First-principles data

Formula	System	Theory	Remark	Result
OH-terminated amorphous HfO2 (6.7 OH nm⁻²)	reaction [C6H6O3P]* + HfCl4 → Cl* + [C6H6O3P]HfCl3* at a full inhibitor layer of phenylphosphonic acid (bound by PhPO3H2 + OH* → PC6H5O3* + H* + H2O; 3.3 per nm²), slab cell with a surface area of 1.19 nm²	ωB97M-V//r2SCAN+rVV10	not checked against measurements; one patch of a glass that a learned potential made; the top may be a constrained point on the way into the layer; the top of the way in, as none of the reaction's own was located	transition-state energy (relative to the separated reactants) -0.60 eV
bare W(110) slab	reaction WOCl4 → WOCl3* + Cl* at a full inhibitor layer of aniline (bound by aniline → C6H6N* + ½ H2; 2.7 per nm²), slab cell with a surface area of 1.48 nm²	r2SCAN+rVV10	not checked against measurements; from a constrained structure, not a true saddle; the adsorbed precursor is ionized, so this holds only at about one per cell	activation barrier (from the adsorbed state) 0.42 eV
bare Ru(0001) slab	reaction Si(OH)(OtBu)3 → C12H27O4Si* + H* (by O-H scission; Si(OH)(OtBu)3 = tris(tert-butoxy)(hydroxy)silane) at a full inhibitor layer of butanethiol (bound by BuSH → C4H9S* + ½ H2; 5.7 per nm²), less one molecule per cell,, 1.57 nm² periodic slab, gas held at 10 Pa	transition-state theory on optB88-vdW//r2SCAN+rVV10	not checked against measurements; a structure isn't fully relaxed; a surface atom is drawn up, over an unknown barrier; from a constrained structure, not a true saddle; the inhibitors move aside, over an unknown barrier; with estimated vibrations	Arrhenius activation energy of the reaction from the adsorbed state (250 °C) 5.84 eV; log10 of the rate constant of the reaction from the adsorbed state in s⁻¹ (250 °C) -42.8; log10 of the reaction probability per collision (250 °C) -53.5
clean (100)-oriented TiN surface	reaction Ru(tmm)(CO)3 → Ru(tmm)(CO)2* + CO* (Ru(tmm)(CO)3 = tricarbonyl(trimethylenemethane)ruthenium) at a full inhibitor layer of dichlorodimethylsilane (bound by SiMe2Cl2 → SiC2H6Cl* + Cl*; 1.7 per nm²), slab cell with a surface area of 1.78 nm²	rev-vdW-DF2//r2SCAN+rVV10	not checked against measurements	reaction energy (from the separated reactants to the adsorbed products) 0.04 eV
methylated amorphous SiO2 (a model of SiOCH), with 2.8 Si-CH3 and 1.4 OH per nm², carrying the product of O-H* + MoCp2H2 → O-MoH2(C5H5)* + CpH	reaction MoH2(C5H5)* + H2 → MoH3(C5H5)* + H* (with that H on an atom that held the fragment), slab cell with a surface area of 1.45 nm²	ωB97M-V//r2SCAN+rVV10	not checked against measurements; one patch of a glass that a learned potential made; the slab may have a lower form	activation barrier (from the adsorbed state) 1.43 eV; transition-state energy (relative to the separated reactants) 1.19 eV; reaction energy (from the separated reactants to the adsorbed products) 0.98 eV
bare Cu(111) slab	reaction Si(OH)(OtBu)3 → C12H27O4Si* + H* (by O-H scission; Si(OH)(OtBu)3 = tris(tert-butoxy)(hydroxy)silane), slab cell with a surface area of 1.48 nm²	optB88-vdW//r2SCAN+rVV10	not checked against measurements	reaction energy (from the separated reactants to the adsorbed products, with the surface annealed) -1.46 eV